Simulation summary

formula & space group & case & method & remark & min. Ru-Si distance at max. stress (neighbors defined at zero strain) [Å] & largest separation of initially neighbouring ruthenium and silicon atoms at the highest stress reached [Å] & minimum Ru–Ru distance at maximum stress among atoms that are neighbors in the unstrained crystal [Å] & max. Ru-Ru interatomic distance at max. stress (zero-strain neighbor list) [Å] & minimum Si–Si distance at maximum stress among atoms that are neighbors in the unstrained crystal [Å] & max. Si-Si interatomic distance at max. stress (zero-strain neighbor list) [Å] \\
\hline
RuSi & Pm$\bar{3}$m, no. 221 & under (112)[11$\bar{1}$] shear, all other stress components relaxed & r2SCAN & past the first instability in r2SCAN & 2.44 & 2.99 & 2.84 & 3.08 & 2.84 & 3.08 \\